Simulation summary

Calculations on Sn on the Ti site (next to 5 C and 1 N) in NbTiCN (C2/m) (1 in every 12 substituted) with r²SCAN+rVV10 (remark: doubtful: it includes the strain energy of another functional's geometry) yield a substitutional energy of 6.59 eV.
With PBEsol, we obtain for I on the Br site in OsCs$_2$Cl$_5$Br (I4mm) (1 in every 4 substituted) a substitutional energy of 0.48 eV.
Calculations on Te on the Cl site (next to 1 Na and 1 Sc) in In$_2$ScNaCl$_6$ (R3) (1 in every 18 substituted) with LDA (remark: doubtful: it includes the strain energy of another functional's geometry) yield a substitutional energy of 2.61 eV.
Calculations on Sb substituting for Bi in LiBi (P4/mmm) (1 in 16) with r2SCAN yield a substitutional energy of -0.06 eV.
With HSE06, we obtain for Hf on the Nb site in wolframite-type scandium niobate (P2/c) (1 in every 4 substituted) (remark: doubtful: it includes the strain energy of another functional's geometry) a substitutional energy of 1.30 eV.
With LDA, we obtain for Se on the Ge site in zincblende Si$_{0.5}$Ge$_{0.5}$ (1 in every 27 substituted) (remark: doubtful: it includes the strain energy of another functional's geometry) a substitutional energy of 1.11 eV.
Calculations on Ge on the Sn site in SnTa$_2$O$_6$ (C2/c) (1 in every 4 substituted) with r²SCAN-L (remark: doubtful: it includes the strain energy of another functional's geometry) yield a substitutional energy of 0.54 eV.
With optB88-vdW, we obtain for Ga substituting for Al in Sc3AlO (Pm-3m) (1 in 8) (remark: doubtful: it includes the strain energy of another functional's geometry) a substitutional energy of -0.24 eV.
With r2SCAN, we obtain for Mg on the Sr site in ZnPtSrBa (R3m) (1 in every 7 substituted) a substitutional energy of 0.79 eV.
With SCAN+rVV10, we obtain for Ir substituting for W in WO3 (P-421m) (1 in 8) (remark: doubtful: it includes the strain energy of another functional's geometry) a substitutional energy of 7.81 eV.
With HSE06, we obtain for Ga substituting for Zn (site 1 of 2) in MgZn4Te5 (I-4m2) (1 in 12) (remark: doubtful: it includes the strain energy of another functional's geometry) a substitutional energy of 1.46 eV.
With MS-B86bl, we obtain for Pb on the Ag site (site 2 of 4) in AlAg (Fmm2) (1 in every 12 substituted) (remark: doubtful: it includes the strain energy of another functional's geometry) a substitutional energy of 1.31 eV.
Calculations on Si on the Ga site (next to 1 Fe and 10 Ga) in Ga$_{12}$FeMn (Amm2) (1 in every 24 substituted) with r2SCAN (remark: doubtful: the cells may differ in a second way, such as a distortion that only some of them made, so their differences needn't come from the stated change) yield a substitutional energy of 0.59 eV.
With r2SCAN, we obtain for Sn on the Al site (site 1 of 3) in Al$_2$GaCu$_3$Se$_6$ (C2) (1 in every 8 substituted) a substitutional energy of 2.45 eV.
With HSE06, we obtain for Au on the Mg site in Ag$_4$MgCa (F$\bar{4}$3m) (1 in every 4 substituted) (remark: doubtful: it includes the strain energy of another functional's geometry) a substitutional energy of -0.17 eV.
With HSE06, we obtain for Ga on the Ge site in spinel magnesium orthogermanate (1 in every 8 substituted) (remark: doubtful: it includes the strain energy of another functional's geometry) a substitutional energy of 3.08 eV.
Calculations on Al on the In site (site 4 of 5) in ordered In$_{0.875}$Ga$_{0.125}$P$_{0.75}$Sb$_{0.25}$ (Cm) (1 in every 14 substituted) with PBEsol yield a substitutional energy of -0.51 eV.
Calculations on Fe on the Ru site (4-fold site) in Ga$_8$Ru$_3$Y$_3$ (C2/m) (1 in every 6 substituted) with PBEsol yield a substitutional energy of 0.57 eV.
Calculations on S on the O site in corundum-type vanadium sesquioxide (1 in every 24 substituted) with HSE06 (remark: doubtful: it includes the strain energy of another functional's geometry) yield a substitutional energy of 4.88 eV.
Calculations on W on the Mo site (11-fold site) in Al$_8$Mo$_3$ (C2/m) (1 in every 9 substituted) with r2SCAN yield a substitutional energy of 0.62 eV.
With r²SCAN+D3(BJ), we obtain for Sc substituting for Hf (10-fold site) in Hf3Te2 (I4/mmm) (1 in 15) a substitutional energy of 0.10 eV.
With rMS-RPBEl, we obtain for Sn on the Sb site in ordered SrPd$_2$P$_{1.5}$Sb$_{0.5}$ (P$\bar{4}$m2) (1 in every 4 substituted) (remark: doubtful: it includes the strain energy of another functional's geometry) a substitutional energy of 0.10 eV.
Calculations on P on the As site (site 1 of 2) in dicobalt arsenide (Co$_2$As) (P$\bar{6}$2m) (1 in every 9 substituted) with r2SCAN (remark: doubtful) yield a substitutional energy of -1.44 eV.
With MACE-MPA-0 (machine-learned potential), we obtain for Ga on the Si site (site 2 of 2) in BeMgSi$_2$As$_4$ (I$\bar{4}$) (1 in every 10 substituted) a substitutional energy of -0.39 eV.
Calculations on Cd on the Al site in Al$_2$In (P$\bar{3}$m1) (1 in every 18 substituted) with r2SCAN yield a substitutional energy of 0.09 eV.
With HSE06+D3(BJ), we obtain for As on the Se site (site 1 of 3) in ordered InSe$_{0.75}$S$_{0.25}$ (Imm2) (1 in every 12 substituted) a substitutional energy of 2.07 eV.
Calculations on Na on the Nb site in cubic niobium carbide (1 in every 16 substituted) with MACE-MPA-0 (machine-learned potential) yield a substitutional energy of 3.68 eV.
With r2SCAN, we obtain for Ta substituting for Lu in Lu2Si2O7 (C2/m) (1 in 6) a substitutional energy of 5.74 eV.
Calculations on Bi on the Sb site (next to 4 Ga) in AlGa$_2$Sb$_3$ (P31m) (1 in every 18 substituted) with r2SCAN yield a substitutional energy of 0.48 eV.
Calculations on Te on the S site (site 1 of 2) in 4Hb-tantalum disulfide (1 in every 24 substituted) with HSE06+D3(BJ) yield a substitutional energy of 1.37 eV.
Calculations on Pb substituting for Ta in L12 TaCo3 (Pm-3m) (1 in 8) with r²SCAN+rVV10 yield a substitutional energy of 3.28 eV.
Calculations on In on the Si site (next to 1 Mo, 5 Pt and 2 Si) in Pt$_2$MoSi$_3$ (Pmc2$_1$) (1 in every 12 substituted) with rev-vdW-DF2 (remark: doubtful: it includes the strain energy of another functional's geometry) yield a substitutional energy of 1.13 eV.